WRbOBr4 in C2/m, monoclinic / r²SCAN+U+rVV10 / E_form: -1.32 eV/atom
Ga3FeHf4 in Pmm2, orthorhombic / r²SCAN / hafnium 5d density of states at the Fermi energy per eV per hafnium atom: 0.76 / iron 3d density of states at the Fermi energy per eV per iron atom: 0.89 / gallium 4s density of states at the Fermi energy per eV per gallium atom: 0.008 / gallium 4p density of states at the Fermi energy per eV per gallium atom: 0.22